Simulation summary

Within r2SCAN shifted to the HSE06 gap, CuCa<sub>2</sub>NSe (#123) is found to have a refractive index for 589 nm light polarised normal to the c axis of 2.68 and a refractive index at 589 nm for light polarized along c of 2.97.
Within r2SCAN+rVV10 shifted to the HSE06 gap, PuPbK<sub>2</sub>Te<sub>4</sub> (#10) is found to have a refractive index (589 nm, 35° from c) of 2.65, a refractive index for 589 nm light polarised at an angle of 53° to the a-axis of 3.03 and a n<sub>b</sub>(589 nm) of 3.19.
Within r2SCAN+rVV10 shifted to the HSE06 gap, C<sub>21</sub>H<sub>30</sub>AgF<sub>6</sub>Sb (#146) is found to have a refractive index for 589 nm light polarised normal to the c axis of 1.72 and a refractive index at 589 nm for light polarized along c of 1.63.
Rb3UO4 (Cmmm) was studied in r2SCAN+U shifted to the HSE06 gap, where its index of refraction for a-polarized light (589 nm) equals 1.77, its n<sub>b</sub>(589 nm) equals 1.90 and its refractive index at 589 nm for light polarized along c equals 1.84.
Sr5W3O14 (Cc) was studied in r2SCAN shifted to the HSE06 gap, where its index of refraction for a-polarized light (589 nm) equals 2.07, its n<sub>b</sub>(589 nm) equals 2.09 and its refractive index at 589 nm for light polarized along c equals 2.15.
BaBi<sub>6</sub>O<sub>20</sub>As<sub>4</sub> (#2) was studied in r2SCAN shifted to the HSE06 gap, where its real part of the refractive index at 589 nm with the electric field 24° off the b axis equals 2.09, its refractive index (589 nm, 51° from c) equals 2.12 and its refractive index for 589 nm light polarised at an angle of 43° to the a-axis equals 2.14.
Within r2SCAN+U shifted to the HSE06 gap, columbite-type nickel niobate is found to have an index of refraction for a-polarized light (589 nm) of 2.37, a n<sub>b</sub>(589 nm) of 2.28 and a refractive index at 589 nm for light polarized along c of 2.39.
ZrCe<sub>2</sub>Na<sub>3</sub>Se<sub>6</sub> (#12) was studied in r2SCAN+rVV10 shifted to the HSE06 gap, where its n<sub>b</sub>(589 nm) equals 2.06, its refractive index (589 nm, 38° from c) equals 2.43 and its refractive index for 589 nm light polarised at an angle of 20° to the a-axis equals 2.60.
PuAg<sub>2</sub>BaCl<sub>8</sub> (#2) was studied in r2SCAN+rVV10 shifted to the HSE06 gap, where its refractive index for 589 nm light polarised at an angle of 46° to the a-axis equals 1.59, its real part of the refractive index at 589 nm with the electric field 28° off the b axis equals 1.85 and its refractive index (589 nm, 26° from c) equals 1.98.
YTeF (#129) was studied in r2SCAN shifted to the HSE06 gap, where its refractive index for 589 nm light polarised normal to the c axis equals 3.09 and its refractive index at 589 nm for light polarized along c equals 2.43.
Ru<sub>3</sub>YBa<sub>4</sub>O<sub>12</sub> (#8) was studied in r2SCAN shifted to the HSE06 gap, where its n<sub>b</sub>(589 nm) equals 2.52, its index of refraction for a-polarized light (589 nm) equals 2.70 and its index of refraction at 589 nm for light polarized perpendicular to the ab-plane equals 4.51.
LuLiSe<sub>2</sub> (#166) was studied in r2SCAN shifted to the HSE06 gap, where its refractive index for 589 nm light polarised normal to the c axis equals 2.66 and its refractive index at 589 nm for light polarized along c equals 2.51.
C28H8F10S4 (P-1) was studied in r2SCAN+rVV10 shifted to the HSE06 gap, where its real part of the refractive index at 589 nm with the electric field 26° off the b axis equals 1.61, its refractive index for 589 nm light polarised at an angle of 28° to the a-axis equals 2.21 and its refractive index (589 nm, 17° from c) equals 5.12.
FeAg<sub>2</sub>SbO<sub>6</sub> (#14) was studied in r2SCAN+U shifted to the HSE06 gap, where its refractive index (589 nm, 5° from c) equals 2.73, its refractive index at 589 nm nearly normal to the bc plane equals 2.73 and its n<sub>b</sub>(589 nm) equals 3.37.
Within r2SCAN shifted to the HSE06 gap, SmGdO2Se (P3m1) is found to have a refractive index for 589 nm light polarised normal to the c axis of 2.32 and a refractive index at 589 nm for light polarized along c of 2.36.
AsSO<sub>5</sub> (#2) was studied in r2SCAN shifted to the HSE06 gap, where its refractive index for 589 nm light polarised at an angle of 36° to the a-axis equals 1.90, its real part of the refractive index at 589 nm with the electric field 15° off the b axis equals 1.96 and its refractive index (589 nm, 13° from c) equals 2.26.
LiKGeCl<sub>4</sub> (#11) was studied in r2SCAN+rVV10 shifted to the HSE06 gap, where its RI at 589 nm (close to the ab-plane normal) equals 1.81, its n<sub>b</sub>(589 nm) equals 1.84 and its refractive index for 589 nm light polarised at an angle of 8° to the a-axis equals 1.92.
KSbBrF<sub>3</sub> (#2) was studied in r2SCAN shifted to the HSE06 gap, where its refractive index for 589 nm light polarised at an angle of 52° to the a-axis equals 1.70, its real part of the refractive index at 589 nm with the electric field 35° off the b axis equals 1.87 and its refractive index for 589 nm light polarised at an angle of 40° to the a-axis equals 1.91.
RaSn<sub>2</sub>O<sub>4</sub>H<sub>2</sub> (#11) was studied in r2SCAN+rVV10 shifted to the HSE06 gap, where its index of refraction at 589 nm for light polarized perpendicular to the ab-plane equals 2.03, its index of refraction for a-polarized light (589 nm) equals 2.23 and its n<sub>b</sub>(589 nm) equals 2.28.
Within r2SCAN+rVV10 shifted to the HSE06 gap, Cs<sub>6</sub>H<sub>2</sub>ClF<sub>3</sub> (#12) is found to have a refractive index for 589 nm light polarised at an angle of 48° to the a-axis of 1.62, a n<sub>b</sub>(589 nm) of 1.62 and a refractive index (589 nm, 33° from c) of 1.63.
Within r2SCAN+rVV10 shifted to the HSE06 gap, Tl<sub>2</sub>GeI<sub>2</sub>Cl<sub>2</sub> (#139) is found to have a refractive index for 589 nm light polarised normal to the c axis of 2.92 and a refractive index at 589 nm for light polarized along c of 2.89.
Ho(SO4)F (Pnma, #62) was studied in r2SCAN shifted to the HSE06 gap, where its index of refraction for a-polarized light (589 nm) equals 1.65, its n<sub>b</sub>(589 nm) equals 1.62 and its refractive index at 589 nm for light polarized along c equals 1.65.
NdCsO<sub>2</sub> (#194) was studied in r2SCAN shifted to the HSE06 gap, where its refractive index for 589 nm light polarised normal to the c axis equals 1.99 and its refractive index at 589 nm for light polarized along c equals 1.93.
Within r2SCAN+rVV10 shifted to the HSE06 gap, Y4MnSe7 (Cm, #8) is found to have a RI at 589 nm (close to the ab-plane normal) of 2.90, a refractive index for 589 nm light polarised at an angle of 9° to the a-axis of 3.00 and a real part of the refractive index at 589 nm with the electric field 6° off the b axis of 3.03.